When Ag2Se in Cmcm is calculated with DFT (r2SCAN), the imaginary part of the dielectric constant due to interband transitions at 0.5 eV is 1.1, the imaginary part of the dielectric constant due to interband transitions at 0.75 eV is 3.7, the imaginary part of the dielectric constant due to interband transitions at 1 eV is 7.4, the imaginary part of the dielectric constant due to interband transitions at 1.25 eV is 8.8, the imaginary part of the dielectric constant due to interband transitions at 1.5 eV is 8.3 and the imaginary part of the dielectric constant due to interband transitions at 2 eV is 9.7. We ran DFT (r2SCAN) on Sc$_{2}$NiPdC in P4/mmm, No. 123 and found that its elastic shear modulus is 67.2 GPa, its E is 174 GPa, its Poisson ratio (ν) is 0.29, its calculated density is 5.93 g/cm3, its bulk modulus B is 138 GPa and its universal anisotropy factor A$_{U}$ is 0.77. When In$_{7}$AlSb$_{8}$ in F$\bar{4}$3m, No. 216 is calculated with r2SCAN+rVV10, the B/G ratio is 2.02, the speed of longitudinal sound waves is 3.77 km s⁻¹, the shear wave velocity is 2.06 km s⁻¹, the mean sound velocity v$_{m}$ is 2.30 km s⁻¹, the Debye temperature is 211 K and the κ$_{min}$ is 0.42 W/m·K. We ran r2SCAN+rVV10 on Ag$_{2}$SbTe$_{2}$Se in Cmc2$_{1}$, No. 36 and found that its partial DOS of Ag 4d states at E$_{F}$ per eV and Ag atom is 0.26, its partial DOS of Sb 5s states at E$_{F}$ per eV and Sb atom is 0.053, its partial DOS of Sb 5p states at E$_{F}$ per eV and Sb atom is 0.099, its partial DOS of Te 5s states at E$_{F}$ per eV and Te atom is 0.008, its partial DOS of Te 5p states at E$_{F}$ per eV and Te atom is 1.06 and its partial DOS of Se 4p states at E$_{F}$ per eV and Se atom is 0.65.